ScHf4NbSi4 [P4/m] / r2SCAN / total DOS at the Fermi energy calculated with SOC: 0.70 per eV per atom / spin-orbit-corrected cohesive energy E_coh: 6.13 eV atom⁻¹
hexagonal Sc5Pd3 [P63/mcm, No. 193] / r2SCAN / ρ: 5.75 g/cm³
hexagonal Fe2(SeO3)3 [P63/m, No. 176] / r2SCAN+U / mean Bader charge on iron atoms: 2.00 e / mean Bader charge on selenium atoms: 2.13 e / mean Bader charge on oxygen atoms: -1.15 e
C17H13NO [P-1] / r2SCAN+rVV10 / zz component of the O electric-field-gradient tensor in its principal axis system: -18.1 ×10²¹ V/m² / EFG asymmetry parameter η at the O site: 0.27 / magnitude of e²qQ/h at the O site: 11.2 MHz / highest O NQR frequency: 3.31 MHz / zz component of the N electric-field-gradient tensor in its principal axis system: -9.38 ×10²¹ V/m² / EFG asymmetry parameter η at the N site: 0.19